Simulation summary

In4Se3S2 (C2/m) was studied in isotropic Eliashberg theory in r2SCAN, where its superconducting temperature by isotropic Eliashberg theory equals 1.0 K.
Within isotropic Eliashberg theory in r2SCAN, C3Ti2Zr2 (C2/m) is found to have a superconducting temperature by isotropic Eliashberg theory of 0.0 K.